Simulation summary

Within LAK on r2SCAN geometries, an H atom (of a hydroxyl; nearest O at 0.990 and 1.66 Å; its O has Zn at 2.01 Å (which has 4 O), Ga at 2.09 Å (5 O), In at 2.25 Å (6 O)) at interstitial H (charge -1; as a hydroxyl; nearest metals Zn at 2.4 Å, Ga at 2.4 Å, Ga at 2.5 Å, Ga at 2.6 Å and In at 2.7 Å) in amorphous InGaZnO4 of low density (5.53 g/cm³) (remark: such values missed their lab check, which had only other elements; a learned potential made the glass; metals trap two of the electrons, and in HSE06 such forms are almost never as stable as charge +1; includes a lasting rearrangement of the glass) is found to have a quadrupole coupling C_Q of ²H of 0.206 MHz and a field-gradient asymmetry η of 0.05.
Within DFT-PBEsol, the band of the twist of NH2 bonded to two Hf (mixed with the wag of NH2 bonded to two Hf; 4 modes per cell) on aminated monoclinic HfO2(001), with 3.8 bridging NH2 and 3.8 bridging OH per nm² (cell area 1.1 nm²) (remark: not checked against measurements) is found to have an infrared intensity (per cell, field normal to the surface) of 4.6 km/mol.
Within r2SCAN-D4//ωB97X-D3(BJ), the electron-attachment-induced cleavage of vapor-phase TaOBr into neutral TaO and the atomic bromine anion (remark: not checked against measurements; a ground state's spin is unsure) is found to have a thermochemical threshold energy at 0 K of 0.71 eV.
the step in which adsorbed Ru(CH2CHCH2)2 and adsorbed O react to give adsorbed Ru(CH2CHCH2) and adsorbed CH2CHCH2O on Ru(0001) was studied in RPBE//rev-vdW-DF2 (remark: the path may rise further; a lower path, on which other bonds change too, may exist; the barrier may be far too high, as the path may not begin at the reactant's lowest pose; only an estimate, as no saddle converged), where its activation barrier from the separately adsorbed reactants equals 1.37 eV.
Within r2SCAN+rVV10, the etch step (*O)3Si(OH) + HCOOH(g) → (*O)2Si(OCHO)(OH) + *OH (HCOOH breaking the Si-O back bond) on α-cristobalite SiO2 cut along the (101) plane and hydroxylated to 4.9 Q³ Si–OH groups per nm² (1.63 nm² surface cell) is found to have a Si-O distance at the transition state (a bond that the reaction forms) of 1.73 Å, a O-H distance at the transition state (a bond that the reaction forms) of 1.00 Å, a O-H distance at the transition state (a bond that the reaction breaks) of 1.65 Å and a Si-O distance at the transition state (a bond that the reaction breaks) of 2.23 Å.
The reaction C2H2(g) → C2H2* (addition to dangling bonds; one C atom bonds to each site) at two top atoms that surface each other across a trough (bare Si and bare Si) on otherwise hydrogen-covered silicon (110) surface (1.25 nm² surface cell) was studied in RPBE//r2SCAN+rVV10 (remark: not checked against measurements; its electronic state is in doubt), where its adsorption energy before reaction (negative if bound) equals 0.08 eV.
the gas-phase reaction La(dmamp)3 → La(dmamp)2 + dmamp (dmamp: 1-dimethylamino-2-methyl-2-propoxo) was studied in a collision-limit estimate on ωB97M(2)//PBE0-D3(BJ) (remark: not checked against measurements; the functionals disagree widely), where its log10 of an upper bound on the high-pressure rate constant in s⁻¹ (200 °C) equals -35.5, its log10 of an upper bound on the high-pressure rate constant in s⁻¹ (300 °C) equals -25.6 and its log10 of an upper bound on the high-pressure rate constant in s⁻¹ (400 °C) equals -18.5.
the combined attack of HF and H3O⁺ in water that cleaves the Zr–N bond of the oxidized zirconium nitride surface model Zr(OH)3-NH2 (3 extra explicit H2O, [preassociated etchant] = 1 M, via initial coordination of the entering group to the metal) was studied in r2SCAN-D4/SMD//B3LYP-D4 (remark: this method missed its lab check; the change with temperature is unreliable; the metal has fewer neighbors than in many solids, so may react far more easily than its film; the metal may hold too few waters; ωB97M-V's barriers on metals are below measured ones), where its log10 of the Eyring rate per bond in s⁻¹ (80 °C, 1 mol/L of preassociated etchant) equals 6.1.
Within a collision-limit estimate on CCSD(T)//PBE0-D3(BJ), the gas-phase reaction [AlMe2(OAc)]2 → 2 AlMe2(OAc) (remark: not checked against measurements) is found to have a log10 of an upper bound on the high-pressure rate constant in s⁻¹ (200 °C) of 6.0, a log10 of an upper bound on the high-pressure rate constant in s⁻¹ (300 °C) of 8.3 and a log10 of an upper bound on the high-pressure rate constant in s⁻¹ (400 °C) of 9.9.
Within DFT-r2SCAN, the Pd(i) defect in C [Fd-3m] (remark: this charge state isn't settled) is found to have a distance from the Pd atom to its nearest neighbour, C (charge +2) of 1.80 Å, a distance from the Pd atom to its nearest neighbour, C (charge +1) of 1.79 Å and a distance from the Pd atom to its nearest neighbour, C (charge -2) of 1.80 Å.
Within r2SCAN + Boltzmann transport, Mo-terminated A15 Mo3Al(110) with a flat, clean surface (cut with its top layer 0.87 Å above the next (Mo) layer, termination variant 1, primitive surface cell) (remark: this method missed its lab check on pure metals) is found to have a diffuseness 1 - p of electron scattering (share of drift momentum lost, 0 if specular) of 0.215, an added resistivity times thickness per surface of a thick film (averaged over current directions) of 4.95 μΩ cm nm, an added resistivity times thickness per surface of a thick film (current along [001]) of 4.40 μΩ cm nm, an added resistivity times thickness per surface of a thick film (current along [1-10]) of 5.52 μΩ cm nm, a diffuseness 1 - p of electron scattering (share of drift momentum lost, 0 if specular) (before relaxation) of 0.212 and an added resistivity times thickness per surface of a thick film (if it were fully diffuse) of 23.09 μΩ cm nm.
Within transition-state theory on r2SCAN+rVV10, the reaction OH* + benzotriazole → C6H4N3* + H2O on amorphous Al2O3 with 7.2×10¹⁴ OH/cm² (supercell area 1.11 nm², p_gas = 10 Pa) (remark: this method missed its lab check on sticking probabilities; a higher saddle may lie on the way; one patch of a glass that a learned potential made; other bonds change too; the slab has a lower form) is found to have a log10 of the reverse rate constant in s⁻¹ (250 °C) of 13.0 and a log10 of the reaction probability per collision (250 °C) of -0.2.
the aqueous equilibrium [Fe(H2O)6]³⁺ + C2H3N3 ⇌ [Fe(C2H3N3)(H2O)5]³⁺ + H2O (ligand, in any protonation state: 1,2,4-triazole) was studied in ωB97M-V/SMD//B3LYP-D4 with no outer waters (remark: this method missed its lab check; the method's mean absolute error on like measurements is 8.1 log units), where its log10 of the binding constant at 25 °C equals 1.6 and its standard Gibbs energy of reaction at 25 °C equals -9.0 kJ/mol.
The reaction [C4H9O3P]H* + HfCp(NMe2)3 → [C4H9O3P]Hf(C5H5)(NMe2)2* + HNMe2 (HfCp(NMe2)3 = (cyclopentadienyl)tris(dimethylamido)hafnium) at a full inhibitor layer of butylphosphonic acid (bound by BuPO3H2 → PC4H10O3* + ½ H2; 5.4 per nm²), less one molecule per cell, on bare Cu(111) surface (1.48 nm² supercell) was studied in optB88-vdW//r2SCAN+rVV10 (remark: not checked against measurements; the reference layer relaxed to a lower form; the separated products may be too high), where its reaction energy (from the separated reactants to the separated products) equals 0.88 eV.
Within r2SCAN+rVV10//rev-vdW-DF2, the elementary step AlI3* + * → AlI2* + I* on Mo(111) (remark: this method puts whole depositions too far uphill) is found to have a reaction energy (each species adsorbed separately) of -0.71 eV.
the gas-phase ion-pair formation e⁻ + MePO3H2 → CH3PO2OH⁺ (rearranged) + H⁻ + e⁻ (parent molecule: methylphosphonic acid) was studied in PBE0-D3(BJ)//ωB97X-D3(BJ) (remark: not checked against measurements), where its thermochemical threshold energy at 0 K equals 11.98 eV.
Pd [Fm-3m] (in shear on (111) along [11-2], other stresses relaxed) was studied in RPBE, where its true shear stress (at 19% shear strain) equals 1.68 GPa, its true shear stress (at 21% shear strain) equals 1.63 GPa and its true shear stress (at 24.5% shear strain) equals 1.36 GPa.
the reaction IrCp(CO)2(g) + 25/2 O3(g) → Ir(s) + 5 CO2(g) + 2 CO(g) + 25/2 O2(g) + 5/2 H2O(g) was studied in RPBE//rev-vdW-DF2 (remark: this method missed its lab check, putting depositions too far uphill), where its electronic reaction energy equals -43.18 eV, its reaction free energy with each gas at 1 bar (200 °C) equals -48.84 eV, its reaction free energy with each gas at 1 bar (300 °C) equals -50.05 eV and its reaction free energy with each gas at 1 bar (400 °C) equals -51.23 eV.
A Ga atom (neighbours O at 1.86, 1.89 and 1.93 Å; nearest metal Zn at 2.80 Å; 1.69 Å from the defect) with the most spin in its sphere at an O vacancy (charge +1; the missing O was bonded to 3 Ga; nearest metals Ga at 1.7 Å, Ga at 2.4 Å, Zn at 3.3 Å, Zn at 3.4 Å and Ga at 3.5 Å) in amorphous Ga-Zn oxide (Ga:Zn = 2:1) was studied in HSE06 on r2SCAN geometries (remark: a learned potential made the glass; this form is never the stable one in HSE06), where its net s spin on the atom (in its PAW sphere) equals 0.170 electrons, its net p spin on the atom (in its PAW sphere) equals 0.120 electrons and its net d spin on the atom (in its PAW sphere) equals 0.006 electrons.
Vacancy-mediated silver diffusion in Re [P63/mmc] (Re-site substitutional–vacancy pair, vacancy also on the Re site) was studied in optB86b-vdW on r2SCAN geometries (remark: the same calculation in r2SCAN missed its lab check on differences between solutes), where its activation energy of diffusion with equilibrium vacancies equals 4.89 eV and its activation energy of diffusion at a fixed vacancy concentration equals 1.55 eV.
Within PBEsol on rescaled r2SCAN geometries, a freestanding [110]-oriented nanowire, 0.61 nm in diameter, of NiAl [Pm-3m] (modeled as a periodic Al5Ni5 cell of 10 atoms) (remark: functionals differ widely on its moments; its moments gain little, and may vanish with more k-points) is found to have a density of states at the Fermi level of 0.951 states/(eV atom).
Within PBE0-D3(BJ)//ωB97X-D3(BJ), the gas-phase dissociation EtOH → CH3CHOH + H (parent molecule: ethanol) (remark: not checked against measurements) is found to have a bond dissociation energy at 0 K of 3.81 eV.
Within r2SCAN+rVV10, Al–Ga co-doped polar o-phase ZrO2 (Pca2_1) with Al on 3.12% and Ga on 3.12% of cation sites, compensated by vacancies on 1.56% of O sites (stress-free, one Zr30AlGaO63 SQS, monodomain, 1 = long axis, 3 = polarization direction with fluorite as the nonpolar reference) (remark: not checked against measurements) is found to have a piezoelectric constant d31 of -3.2 pm/V, a piezoelectric constant d32 of -4.4 pm/V, a piezoelectric constant d15 of -4.3 pm/V and a piezoelectric constant d24 of 16.7 pm/V.
An O atom (bonded to 3 Ga at 1.82 to 1.95 Å) (the higher in coupling of 2 such) in amorphous Ga-Zn-O with Ga:Zn = 5:1 (pristine, quenched model 1) was studied in r2SCAN with semicore states (remark: such values missed their lab check; a learned potential made the glass), where its quadrupole coupling C_Q of ¹⁷O equals 5.85 MHz.
an isolated neutral B–Ge atom pair (lowest electronic state found, head-on collision, vs. center-of-mass energy) was studied in scalar-relativistic r2SCAN (remark: not checked against measurements), where its distance of closest approach (at 1 eV) equals 1.450 Å, its distance of closest approach (at 3 eV) equals 1.372 Å, its distance of closest approach (at 10 eV) equals 1.213 Å, its distance of closest approach (at 30 eV) equals 0.990 Å, its distance of closest approach (at 100 eV) equals 0.726 Å and its distance of closest approach (at 300 eV) equals 0.527 Å.
Within transition-state theory on r2SCAN+rVV10, a single Cu adatom on W(110) covered by one pseudomorphic Au layer (remark: not checked against measurements; the added element's arrangement is assumed) is found to have a rate per path of hopping in the easiest direction (25 °C) of 2.8e+06 s⁻¹, a rate per path of hopping in the easiest direction (100 °C) of 4.3e+07 s⁻¹, a rate per path of hopping in the easiest direction (250 °C) of 9.5e+08 s⁻¹ and a rate per path of hopping in the easiest direction (400 °C) of 5.3e+09 s⁻¹.
Within transition-state theory on HSE06-D3(BJ)//r2SCAN+rVV10, the reaction AlMe3 → AlMe2* + Me* (AlMe3 = trimethylaluminium) on Cu2O(100) with bridging OH at an areal density of 5.6/nm², standing in for copper's native oxide (supercell area 1.43 nm², p_gas = 10 Pa) (remark: r2SCAN+rVV10 missed its lab check on sticking probabilities; the product can fall back, so it assumes a further step that takes 1 s; the saddle covers only part of the step; with estimated vibrations) is found to have a log10 of the net rate per site in s⁻¹, ignoring competing reactions (150 °C) of -11.5, a log10 of the net rate per site in s⁻¹, ignoring competing reactions (250 °C) of -9.6, a log10 of the net rate per site in s⁻¹, ignoring competing reactions (350 °C) of -10.1 and a log10 of the net rate per site in s⁻¹, ignoring competing reactions (450 °C) of -10.6.
a vacuum-separated Hf0.5Zr0.5O2 (010) slab containing 6 cation planes and constructed from the non-centrosymmetric orthorhombic structure (space group Pca2_1) (P along c, Hf and Zr ordered on alternate planes, 1 NH substituted for as many O per 27 Å² on each face) was studied in r2SCAN+rVV10 (remark: not checked against measurements; sensitive to the arrangement of H; the k-mesh can miss a band edge), where its ionisation energy (face with the higher vacuum level) equals 5.78 eV, its ionisation energy (face with the lower vacuum level) equals 5.74 eV, its electron affinity (face with the higher vacuum level) equals 2.74 eV, its electron affinity (face with the lower vacuum level) equals 2.71 eV and its theoretical band gap (counting any surface states) equals 3.03 eV.
Cu on B's site in BN [F-43m] (charge -2, no free-carrier scattering) was studied in r2SCAN + T-matrix and Boltzmann transport (remark: this method missed its lab check on dopants that give free carriers; the defect's scattering is probably a little low), where its lattice thermal conductivity at 300 K (1e17 defects/cm³) equals 810 W/(m K), its lattice thermal conductivity at 300 K (1e18 defects/cm³) equals 783 W/(m K), its lattice thermal conductivity at 300 K (1e19 defects/cm³) equals 656 W/(m K), its lattice thermal conductivity at 300 K (1e20 defects/cm³) equals 334 W/(m K) and its lattice thermal conductivity at 300 K (1e21 defects/cm³) equals 102 W/(m K).
Within HSE06 ΔSCF, a Ga atom (bonded to 4 N at 1.94 to 1.97 Å; 3.4 Å from the defect's centre; 3.9 Å into the GaN from the interface at the N face (000-1) of GaN) at interstitial H (charge +1; 5.2 Å into the GaN from the interface at the N face (000-1) of GaN) in a stack of slab of GaN with SiO2-covered polar faces (remark: atoms' shifts narrowly missed their lab check; one small model of the interface) is found to have a core-level Ga 2p binding-energy shift (relative to the same atom without the defect) of 0.32 eV.
Within DFT-PBEsol, N-for-O substitution in the amorphous ZrO2 layer of an Pt(111)-electrode stack (at interface 1, 1.0 Å away from the last atomic plane of the electrode, bonded to 1×Pt and 3×Zr, 9.9×10¹³ cm⁻²) (remark: one site in one model; the defect moves or rebonds away from this site; includes a wider rearrangement of the stack; another form of the defect shifts it differently; only its sign was checked against measurements) is found to have a shift of the electron barrier (positive if the effective work function rises) of -0.10 eV.
Within ωB97M(2)//PBE0-D3(BJ), the gas-phase reaction FeI3 → FeI2 + I is found to have a bond dissociation enthalpy at 298 K of 143.9 kJ/mol.